DFT results

zirconium monochloride (ZrCl) (R-3m), relaxed using the r2SCAN functional by r²SCAN with spin–orbit coupling + Boltzmann transport with a constant mean free path (remark: not checked against measurements; without dispersion, so weakly bound layers or chains may lie too far apart; the lattice has imaginary phonons at 295 K in one or more functionals) => three-axis average of the transverse orbital MR at a field-mean free path product of 100 T nm 1.4 %, three-axis average of the transverse orbital MR at a field-mean free path product of 1000 T nm 75 %, orbital contribution to the longitudinal magnetoresistance at Bλ = 100 T nm, averaged over x, y and z 0.32 %, orbital contribution to the longitudinal magnetoresistance at Bλ = 1000 T nm, averaged over x, y and z 2.4 %
Y2Pt (Pnma), crystal structure from r2SCAN, cell edges b, a, c in order of increasing length by r²SCAN with spin–orbit coupling + Boltzmann transport with a constant mean free path (remark: not checked against measurements) => three-axis average of the transverse orbital MR at a field-mean free path product of 100 T nm 2.1 %, three-axis average of the transverse orbital MR at a field-mean free path product of 1000 T nm 52 %, orbital contribution to the longitudinal magnetoresistance at Bλ = 100 T nm, averaged over x, y and z 0.68 %, orbital contribution to the longitudinal magnetoresistance at Bλ = 1000 T nm, averaged over x, y and z 14 %
CaRu2As2 (I4/mmm), relaxed using the r2SCAN functional by r²SCAN with spin–orbit coupling + Boltzmann transport with a constant mean free path (remark: not checked against measurements) => three-axis average of the transverse orbital MR at a field-mean free path product of 100 T nm 0.37 %, three-axis average of the transverse orbital MR at a field-mean free path product of 1000 T nm 15 %, orbital contribution to the longitudinal magnetoresistance at Bλ = 100 T nm, averaged over x, y and z 0.13 %, orbital contribution to the longitudinal magnetoresistance at Bλ = 1000 T nm, averaged over x, y and z 5.1 %
Zr4CuP (P4/mcc), relaxed using the r2SCAN functional by PBEsol + Boltzmann transport with a constant mean free path (remark: not checked against measurements) => three-axis average of the transverse orbital MR at a field-mean free path product of 100 T nm 5.0 %, three-axis average of the transverse orbital MR at a field-mean free path product of 1000 T nm 110 %, orbital contribution to the longitudinal magnetoresistance at Bλ = 100 T nm, averaged over x, y and z 2.3 %, orbital contribution to the longitudinal magnetoresistance at Bλ = 1000 T nm, averaged over x, y and z 28 %
LaCuGe2 (Cmcm), r2SCAN structure, axes c < a < b by LAK + Boltzmann transport with a constant mean free path (remark: not checked against measurements) => three-axis average of the transverse orbital MR at a field-mean free path product of 100 T nm 4.3 %, three-axis average of the transverse orbital MR at a field-mean free path product of 1000 T nm 96 %, orbital contribution to the longitudinal magnetoresistance at Bλ = 100 T nm, averaged over x, y and z 2.6 %, orbital contribution to the longitudinal magnetoresistance at Bλ = 1000 T nm, averaged over x, y and z 41 %
RbTe2O6 (Fd-3m), relaxed using the r2SCAN functional by HSE06 + Boltzmann transport with a constant mean free path (remark: not checked against measurements; its Fermi surface is small, so slight doping could change this greatly) => three-axis average of the transverse orbital MR at a field-mean free path product of 100 T nm 9.5 %, three-axis average of the transverse orbital MR at a field-mean free path product of 1000 T nm 320 %, orbital contribution to the longitudinal magnetoresistance at Bλ = 100 T nm, averaged over x, y and z 1.1 %, orbital contribution to the longitudinal magnetoresistance at Bλ = 1000 T nm, averaged over x, y and z 10 %
Ba5Ga5Sn (P-6m2), r2SCAN structure by r²SCAN + Boltzmann transport with a constant mean free path (remark: not checked against measurements) => three-axis average of the transverse orbital MR at a field-mean free path product of 100 T nm 1.5 %, three-axis average of the transverse orbital MR at a field-mean free path product of 1000 T nm 42 %, orbital contribution to the longitudinal magnetoresistance at Bλ = 100 T nm, averaged over x, y and z 0.56 %, orbital contribution to the longitudinal magnetoresistance at Bλ = 1000 T nm, averaged over x, y and z 9.8 %
Ni3B (Pnma), r2SCAN structure, axes c < a < b by PBEsol + Boltzmann transport with a constant mean free path (remark: not checked against measurements) => three-axis average of the transverse orbital MR at a field-mean free path product of 100 T nm 2.0 %, three-axis average of the transverse orbital MR at a field-mean free path product of 1000 T nm 41 %, orbital contribution to the longitudinal magnetoresistance at Bλ = 100 T nm, averaged over x, y and z 1.1 %, orbital contribution to the longitudinal magnetoresistance at Bλ = 1000 T nm, averaged over x, y and z 22 %
CaZnSn (P6_3/mmc), relaxed using the r2SCAN functional by r²SCAN + Boltzmann transport with a constant mean free path (remark: not checked against measurements) => three-axis average of the transverse orbital MR at a field-mean free path product of 100 T nm 3.9 %, three-axis average of the transverse orbital MR at a field-mean free path product of 1000 T nm 160 %, orbital contribution to the longitudinal magnetoresistance at Bλ = 100 T nm, averaged over x, y and z 0.67 %, orbital contribution to the longitudinal magnetoresistance at Bλ = 1000 T nm, averaged over x, y and z 9.6 %
YNi4B (P6/mmm), relaxed using the r2SCAN functional by r²SCAN + Boltzmann transport with a constant mean free path (remark: not checked against measurements) => three-axis average of the transverse orbital MR at a field-mean free path product of 100 T nm 2.9 %, three-axis average of the transverse orbital MR at a field-mean free path product of 1000 T nm 56 %, orbital contribution to the longitudinal magnetoresistance at Bλ = 100 T nm, averaged over x, y and z 1.6 %, orbital contribution to the longitudinal magnetoresistance at Bλ = 1000 T nm, averaged over x, y and z 27 %
BaIrIn4 (Pmma), structure optimized with r2SCAN, axes chosen so that a > c > b by r²SCAN with spin–orbit coupling + Boltzmann transport with a constant mean free path (remark: not checked against measurements) => three-axis average of the transverse orbital MR at a field-mean free path product of 100 T nm 2.6 %, three-axis average of the transverse orbital MR at a field-mean free path product of 1000 T nm 77 %, orbital contribution to the longitudinal magnetoresistance at Bλ = 100 T nm, averaged over x, y and z 0.41 %, orbital contribution to the longitudinal magnetoresistance at Bλ = 1000 T nm, averaged over x, y and z 9.0 %
LaZnSn (P63/mmc), r2SCAN structure by LAK + Boltzmann transport with a constant mean free path (remark: not checked against measurements) => three-axis average of the transverse orbital MR at a field-mean free path product of 100 T nm 1.4 %, three-axis average of the transverse orbital MR at a field-mean free path product of 1000 T nm 71 %, orbital contribution to the longitudinal magnetoresistance at Bλ = 100 T nm, averaged over x, y and z 0.17 %, orbital contribution to the longitudinal magnetoresistance at Bλ = 1000 T nm, averaged over x, y and z 6.0 %
alpha-nickel diarsenide, crystal structure from r²SCAN, cell edges a, b, c in order of increasing length by HSE06 + Boltzmann transport with a constant mean free path (remark: not checked against measurements) => three-axis average of the transverse orbital MR at a field-mean free path product of 100 T nm 3.9 %, three-axis average of the transverse orbital MR at a field-mean free path product of 1000 T nm 120 %, orbital contribution to the longitudinal magnetoresistance at Bλ = 100 T nm, averaged over x, y and z 1.0 %, orbital contribution to the longitudinal magnetoresistance at Bλ = 1000 T nm, averaged over x, y and z 14 %
Nb3Au2 (I4/mmm), r2SCAN structure by LAK + Boltzmann transport with a constant mean free path (remark: not checked against measurements) => three-axis average of the transverse orbital MR at a field-mean free path product of 100 T nm 1.9 %, three-axis average of the transverse orbital MR at a field-mean free path product of 1000 T nm 47 %, orbital contribution to the longitudinal magnetoresistance at Bλ = 100 T nm, averaged over x, y and z 1.0 %, orbital contribution to the longitudinal magnetoresistance at Bλ = 1000 T nm, averaged over x, y and z 24 %
Al5W (P6_322), relaxed using the r2SCAN functional by r²SCAN + Boltzmann transport with a constant mean free path (remark: not checked against measurements) => three-axis average of the transverse orbital MR at a field-mean free path product of 100 T nm 0.64 %, three-axis average of the transverse orbital MR at a field-mean free path product of 1000 T nm 22 %, orbital contribution to the longitudinal magnetoresistance at Bλ = 100 T nm, averaged over x, y and z 0.16 %, orbital contribution to the longitudinal magnetoresistance at Bλ = 1000 T nm, averaged over x, y and z 6.3 %
CaNiIn2 (Cmcm), r2SCAN structure, axes a < c < b by r²SCAN with spin–orbit coupling + Boltzmann transport with a constant mean free path (remark: not checked against measurements) => three-axis average of the transverse orbital MR at a field-mean free path product of 100 T nm 3.0 %, three-axis average of the transverse orbital MR at a field-mean free path product of 1000 T nm 71 %, orbital contribution to the longitudinal magnetoresistance at Bλ = 100 T nm, averaged over x, y and z 0.70 %, orbital contribution to the longitudinal magnetoresistance at Bλ = 1000 T nm, averaged over x, y and z 14 %
B1 scandium monoselenide, relaxed using the r2SCAN functional by r²SCAN + Boltzmann transport with a constant mean free path (remark: not checked against measurements; the lattice has imaginary phonons at 295 K in one or more functionals) => three-axis average of the transverse orbital MR at a field-mean free path product of 100 T nm 0.72 %, three-axis average of the transverse orbital MR at a field-mean free path product of 1000 T nm 12 %, orbital contribution to the longitudinal magnetoresistance at Bλ = 100 T nm, averaged over x, y and z 0.48 %, orbital contribution to the longitudinal magnetoresistance at Bλ = 1000 T nm, averaged over x, y and z 3.6 %
YRh2Si2 (I4/mmm), relaxed using the r2SCAN functional by PBEsol + Boltzmann transport with a constant mean free path (remark: not checked against measurements) => three-axis average of the transverse orbital MR at a field-mean free path product of 100 T nm 1.0 %, three-axis average of the transverse orbital MR at a field-mean free path product of 1000 T nm 23 %, orbital contribution to the longitudinal magnetoresistance at Bλ = 100 T nm, averaged over x, y and z 0.46 %, orbital contribution to the longitudinal magnetoresistance at Bλ = 1000 T nm, averaged over x, y and z 13 %
SrIn (Fdd2), r2SCAN structure, axes c < a < b by PBEsol + Boltzmann transport with a constant mean free path (remark: not checked against measurements) => three-axis average of the transverse orbital MR at a field-mean free path product of 100 T nm 4.8 %, three-axis average of the transverse orbital MR at a field-mean free path product of 1000 T nm 130 %, orbital contribution to the longitudinal magnetoresistance at Bλ = 100 T nm, averaged over x, y and z 1.3 %, orbital contribution to the longitudinal magnetoresistance at Bλ = 1000 T nm, averaged over x, y and z 21 %
TiP-type HfAs (P63/mmc), r2SCAN structure by r²SCAN + Boltzmann transport with a constant mean free path (remark: not checked against measurements) => three-axis average of the transverse orbital MR at a field-mean free path product of 100 T nm 4.6 %, three-axis average of the transverse orbital MR at a field-mean free path product of 1000 T nm 110 %, orbital contribution to the longitudinal magnetoresistance at Bλ = 100 T nm, averaged over x, y and z 2.6 %, orbital contribution to the longitudinal magnetoresistance at Bλ = 1000 T nm, averaged over x, y and z 38 %
ScAu4 (I4/m), r2SCAN structure by PBEsol + Boltzmann transport with a constant mean free path (remark: not checked against measurements) => three-axis average of the transverse orbital MR at a field-mean free path product of 100 T nm 1.1 %, three-axis average of the transverse orbital MR at a field-mean free path product of 1000 T nm 30 %, orbital contribution to the longitudinal magnetoresistance at Bλ = 100 T nm, averaged over x, y and z 0.71 %, orbital contribution to the longitudinal magnetoresistance at Bλ = 1000 T nm, averaged over x, y and z 17 %
hexagonal YPdAl, relaxed using the r2SCAN functional by PBEsol + Boltzmann transport with a constant mean free path (remark: not checked against measurements) => three-axis average of the transverse orbital MR at a field-mean free path product of 100 T nm 2.5 %, three-axis average of the transverse orbital MR at a field-mean free path product of 1000 T nm 58 %, orbital contribution to the longitudinal magnetoresistance at Bλ = 100 T nm, averaged over x, y and z 1.3 %, orbital contribution to the longitudinal magnetoresistance at Bλ = 1000 T nm, averaged over x, y and z 26 %
D022 NbPd3 (I4/mmm), r2SCAN structure by r²SCAN + Boltzmann transport with a constant mean free path (remark: not checked against measurements) => three-axis average of the transverse orbital MR at a field-mean free path product of 100 T nm 0.40 %, three-axis average of the transverse orbital MR at a field-mean free path product of 1000 T nm 23 %, orbital contribution to the longitudinal magnetoresistance at Bλ = 100 T nm, averaged over x, y and z 0.19 %, orbital contribution to the longitudinal magnetoresistance at Bλ = 1000 T nm, averaged over x, y and z 12 %
hexagonal Nb5Ge3, relaxed using the r2SCAN functional by r²SCAN + Boltzmann transport with a constant mean free path (remark: not checked against measurements) => three-axis average of the transverse orbital MR at a field-mean free path product of 100 T nm 4.9 %, three-axis average of the transverse orbital MR at a field-mean free path product of 1000 T nm 89 %, orbital contribution to the longitudinal magnetoresistance at Bλ = 100 T nm, averaged over x, y and z 2.3 %, orbital contribution to the longitudinal magnetoresistance at Bλ = 1000 T nm, averaged over x, y and z 39 %